Task: estimate the r²SCAN result for Cr2GeN (R-3m).
Answer: quadrupole coupling size (Ge) 84.6 MHz, highest NQR line (Ge) 14.1 MHz, field gradient Vzz (N) -0.68 ×10²¹ V/m², field gradient's asymmetry (N) 0.10, quadrupole coupling size (N) 0.338 MHz and highest NQR line (N) 0.262 MHz

Q: What does r²SCAN give for V4Cr2Ga (R-3m)?
A: The quadrupole coupling size (Ga) is 5.98 MHz and the highest NQR line (Ga) is 2.99 MHz.

Task: estimate the r²SCAN result for LiBr·H2O (Cmcm).
Answer: quadrupole coupling size (H) 0.255 MHz, highest NQR line (H) 0.199 MHz, field gradient Vzz (Br) 2.75 ×10²¹ V/m², field gradient's asymmetry (Br) 0.45, quadrupole coupling size (Br) 20.5 MHz and highest NQR line (Br) 10.6 MHz

Task: estimate the r²SCAN result for ZrMo2Al4 (I4/mmm).
Answer: quadrupole coupling size (Mo) 5.84 MHz, highest NQR line (Mo) 1.75 MHz, field gradient Vzz (Al) -2.91 ×10²¹ V/m², field gradient's asymmetry (Al) 0.12, quadrupole coupling size (Al) 10.3 MHz and highest NQR line (Al) 3.09 MHz

Q: What does r²SCAN give for Ti2Ni4GaAl (P-3m1)?
A: The quadrupole coupling size (Ga) is 50.1 MHz, the highest NQR line (Ga) is 25.0 MHz, the field gradient Vzz (Al) is 4.37 ×10²¹ V/m², the field gradient's asymmetry (Al) is 0.00, the quadrupole coupling size (Al) is 15.5 MHz and the highest NQR line (Al) is 4.64 MHz.

Q: What does r2SCAN+U give for KCaCeBr6 (P-31c)?
A: The quadrupole coupling size (Ca) is 0.123 MHz, the highest NQR line (Ca) is 0.026 MHz, the field gradient Vzz (Br) is -7.42 ×10²¹ V/m², the field gradient's asymmetry (Br) is 0.26, the quadrupole coupling size (Br) is 55.4 MHz and the highest NQR line (Br) is 28.0 MHz.

Q: What does r2SCAN+rVV10 give for RbGaSn2F8 (P-1)?
A: The quadrupole coupling size (Ga) is 10.4 MHz, the highest NQR line (Ga) is 5.72 MHz, the field gradient Vzz (Sn) is -15.0 ×10²¹ V/m² and the field gradient's asymmetry (Sn) is 0.21.

Q: What does r²SCAN give for Sr2Pd6InSi (C2/m)?
A: The quadrupole coupling size (In) is 482 MHz, the highest NQR line (In) is 80.1 MHz, the field gradient Vzz (Si) is -4.75 ×10²¹ V/m² and the field gradient's asymmetry (Si) is 0.09.

Task: estimate the r²SCAN result for SrVSbO6 (P-31c).
Answer: quadrupole coupling size (V) 0.128 MHz, highest NQR line (V) 0.028 MHz, field gradient Vzz (Sb) 1.75 ×10²¹ V/m², field gradient's asymmetry (Sb) 0.00, quadrupole coupling size (Sb) 23.0 MHz and highest NQR line (Sb) 6.91 MHz

Q: What does r²SCAN give for Rb2Co2PtS4 (Fmmm)?
A: The quadrupole coupling size (Co) is 114 MHz, the highest NQR line (Co) is 24.1 MHz, the field gradient Vzz (S) is 5.80 ×10²¹ V/m², the field gradient's asymmetry (S) is 0.62, the quadrupole coupling size (S) is 9.74 MHz and the highest NQR line (S) is 5.17 MHz.

Q: What does r2SCAN+U give for Cs2LiVF6 (C2/m)?
A: The quadrupole coupling size (Li) is 0.112 MHz, the highest NQR line (Li) is 0.057 MHz, the field gradient Vzz (V) is -8.61 ×10²¹ V/m², the field gradient's asymmetry (V) is 0.71, the quadrupole coupling size (V) is 10.8 MHz and the highest NQR line (V) is 2.20 MHz.

Task: estimate the r²SCAN result for FeRh2Cu2 (R-3m).
Answer: quadrupole coupling size (Cu) 10.5 MHz and highest NQR line (Cu) 5.24 MHz

Q: What does r2SCAN+rVV10 give for Sr2Ag4InBi3 (P-4m2)?
A: The quadrupole coupling size (In) is 224 MHz and the highest NQR line (In) is 37.3 MHz.

Q: What does r²SCAN give for BaBi(SeO3)2Cl (Cmc21)?
A: The quadrupole coupling size (Bi) is 127 MHz, the highest NQR line (Bi) is 20.4 MHz, the field gradient Vzz (Cl) is 2.71 ×10²¹ V/m², the field gradient's asymmetry (Cl) is 0.69, the quadrupole coupling size (Cl) is 5.35 MHz and the highest NQR line (Cl) is 2.88 MHz.

Q: What does r²SCAN give for Sc6RuSb2 (P-62m)?
A: The quadrupole coupling size (Sb) is 10.6 MHz and the highest NQR line (Sb) is 3.15 MHz.

Task: estimate the r²SCAN result for MgCuAs2 (Fmmm).
Answer: quadrupole coupling size (Cu) 6.28 MHz and highest NQR line (Cu) 3.51 MHz